formula & space group & system & theory & remark & result \\
\hline
hafnium nitride (HfN) & No. 225 & K$_\text{Hf}$ & RPBE on r2SCAN geometries & not checked against measurements & solution energy (against bulk K and bulk Hf) 3.88 eV \\
Ta$_{4}$N$_{5}$ & No. 87 & Sn$_\text{Ta}$ & RPBE on r2SCAN geometries & not checked against measurements & solution energy (against bulk Sn and bulk Ta) 5.17 eV \\
titanium monosilicide (TiSi) & No. 62 & I$_\text{i}$, minimum-energy configuration, I_Si plus kicked-out Si, I coordination 7 Ti + 4 Si, off-lattice host Si, I2(g) as the I reservoir & DFT (r2SCAN) & not checked against measurements; the lowest interstitial has a host atom off its site, which may take a high barrier to reach; in the undisturbed crystal it would dissolve less, bind to vacancies much more strongly and perhaps move faster; the small cell strains the interstitial, raising its energy & solution energy (without zero-point energy) 8.28 eV; solution energy (with zero-point energy) 8.30 eV \\
Ti atom dissolved interstitially in amorphous AlN & - & net charge +1, Fermi energy at midgap, cell average over ground-state sites & r2SCAN+rVV10 on r2SCAN geometries & not checked against measurements; a learned potential made the glass; an electronic state is unsure & solution energy (against bulk Ti) 0.12 eV; solution energy (against a free Ti atom) -4.76 eV \\
K atom dissolved interstitially in amorphous Ru$_{46}$W$_{28}$N$_{26}$ & - & inserted into the largest voids, then relaxed, average over sites & RPBE on r2SCAN geometries & not checked against measurements; a learned potential made the glass & solution energy (against bulk K) 1.61 eV \\
zirconium (Zr) & No. 194 & Cr$_\text{i}$ & DFT (r2SCAN) & not checked against measurements & solution energy (against bulk Cr) 2.36 eV \\
Ir atom dissolved interstitially in amorphous Ga$_{2}$O$_{3}$ & - & q = 0, ensemble mean over amorphous models, lowest-energy site in each & HSE06 on r2SCAN geometries & not checked against measurements; a learned potential made the glass; charge or spin leaves the guest in some cells; an electronic state is unsure & solution energy (against a free Ir atom) -3.34 eV \\
TiSi2 & Cmcm & P trapped at a vacancy of Ti, P next to 8 Si, including the vacancy's formation, P taken from PH3 with release of H2, removed Ti referred to the pure element & DFT (r2SCAN) & not checked against measurements & solution energy (without zero-point energy) 4.58 eV; solution energy (with zero-point energy) 4.39 eV \\
an extra Sn atom in amorphous WN & - & relaxed from the largest voids, mean over sites & PBEsol on r2SCAN geometries & not checked against measurements; a learned potential made the glass; an estimate, as the glass settled further at some sites; the glass settled further at some sites & solution energy (against bulk Sn) 1.73 eV \\
interstitial W impurity in hydrogenated silicon nitride dielectric (amorphous SiN:H, [H] = 20 at.%) & - & net charge +1, Fermi energy at midgap, cell average over ground-state sites & PBEsol on r2SCAN geometries & not checked against measurements; the glass is a bond-switching model & solution energy (against bulk W) 2.76 eV; solution energy (against a free W atom) -6.39 eV \\
scandium trialuminide (Al$_{3}$Sc) & No. 221 & Y$_\text{Sc}$ & PBEsol on r2SCAN geometries & not checked against measurements & solution energy (against bulk Y and bulk Sc) 0.23 eV \\
Co atom dissolved interstitially in amorphous SnO$_{2}$ & - & net charge +2, Fermi energy at midgap, cell average over ground-state sites & DD-PBE0 on r2SCAN geometries & not checked against measurements; a learned potential made the glass & solution energy (against a free Co atom) -7.66 eV \\
NbN & P-6m2 & Cd on Nb's site, rich limits set by the pure elements or spontaneous vacancies, ignoring other compounds & DFT (r2SCAN) & not checked against measurements; a structure wasn't relaxed in its final electronic state & solution energy (Nb-rich, Cd from bulk Cd) 5.28 eV; solution energy (N-rich, Cd from bulk Cd) 2.63 eV \\
zirconium disilicide (ZrSi$_{2}$) & No. 63 & Os$_\text{i}$ & RPBE on r2SCAN geometries & not checked against measurements & solution energy (against bulk Os) -0.21 eV \\
Ti atom dissolved interstitially in amorphous Al$_{3}$O$_{3}$N & - & net charge +3, Fermi energy at midgap, cell average over ground-state sites & HSE06 on r2SCAN geometries & not checked against measurements; a learned potential made the glass; the glass settled further in some cells & solution energy (against a free Ti atom) -5.16 eV \\
In atom dissolved interstitially in amorphous Zr$_{2}$Al$_{2}$O$_{7}$ & - & net charge +2, Fermi energy at midgap, cell average over ground-state sites & DD-PBE0 on r2SCAN geometries & not checked against measurements; a learned potential made the glass & solution energy (against a free In atom) -1.19 eV \\